With LAK on r2SCAN geometries, we obtain for the O atom (of those within 4 Å) whose 1s level changes most at an O vacancy (charge +2) in amorphous InGaZnO4 of low density (5.24 g/cm³) (remark: such values missed their lab check; a learned potential made the glass; some sites aren't minima in HSE06; most sites include a lasting rearrangement of the glass) a mean magnitude of the ¹⁷O quadrupolar coupling constant C_Q over 32 sites of 4.16 MHz, a smallest magnitude of C_Q = e²qQ/h for ¹⁷O among 32 sites of 1.81 MHz, a maximum magnitude of the ¹⁷O quadrupolar coupling constant C_Q over 32 sites of 6.61 MHz, a 1σ spread in the magnitude of C_Q(¹⁷O) across 32 sites of 1.38 MHz, an average absolute ¹⁷O quadrupole coupling constant C_Q for the 3 sites where O is bonded to 1 Ga and 2 Zn of 5.24 MHz and a size of the quadrupole coupling C_Q of ¹⁷O (mean over the 3 sites where it's bonded to 2 In, 1 Ga and 1 Zn) of 2.73 MHz.